Computed values

PET-MAD-S 1.6 (machine-learned potential) run on Mg4Ir2GeSi (space group P-6m2), Sb substituting for Ge, 1 in 4 finished: energy of substitution = 0.38 eV
r2SCAN run on Pt2Ag (space group I4/mmm), Au substituting for Pt, 1 in 18 finished: energy of substitution = -0.05 eV
r2SCAN run on ScTe (space group P63/mmc), In substituting for Sc, 1 in 16 finished: energy of substitution = 2.20 eV
PET-OMat-S (machine-learned potential) run on GaInSeTe, Mg_In center in a sheet, 1 out of 9 finished: energy of substitution = -0.10 eV
LDA run on C15 Cr₂Ta, Bi_Ta center, 1 out of 8 (remark: doubtful: it includes the strain energy of another functional's geometry) finished: energy of substitution = 2.46 eV
LDA run on rhombohedral Ga₇Te₁₀ (space group No. 155), C_Ga center (site 1 of 3), 1 out of 14 (remark: doubtful: it includes the strain energy of another functional's geometry) finished: energy of substitution = 4.77 eV
r2SCAN run on eulytite (Bi₄Si₃O₁₂), Sb_Bi center, 1 out of 8 finished: energy of substitution = 0.11 eV
optB86b-vdW run on fluorite-type CoSi₂, In_Co center, 1 out of 16 (remark: doubtful: it includes the strain energy of another functional's geometry) finished: energy of substitution = 3.97 eV
r2SCAN run on tetragonal Zn₄SrSi₃ (space group No. 123), Zr_Sr center, 1 out of 4 finished: energy of substitution = 2.25 eV
HSE06 run on orthorhombic BiAuOS (space group No. 67), Sn_Bi center, 1 out of 8 finished: energy of substitution = 0.40 eV
PBEsol run on stannite-type SnZnCu₂S₄, Pd_Sn center, 1 out of 4 finished: energy of substitution = 1.41 eV
rVV10 run on trigonal SiSb₄Te₇ (space group No. 164), In_Si center, 1 out of 4 finished: energy of substitution = -0.91 eV